First-principles data

NiPt2Cu3 in Pmmm, orthorhombic by r²SCAN => atomic volume 13 Å^3/atom
Ni3Ag5 in Cmmm, orthorhombic, FM state by GGA-PBEsol => E_f 0.2 eV atom⁻¹